With ωB97M-V/SMD//B3LYP-D4 with no outer waters, we obtain for [Zr(C3H4O3)(H2O)6]²⁺ in aqueous solution (square antiprismatic, singlet, ligand bound by 1 alcohol O and 1 carboxyl O; ligand, in any protonation state: L-lactate) a Wiberg index of the Zr–O_alc bond to the ligand of 0.93, a WBI of the Zr–O bond to the ligand's carboxyl group of 0.54, a minimum Zr–water Wiberg bond order of 0.29 and a max Wiberg BO for Zr–aqua bonds of 0.38.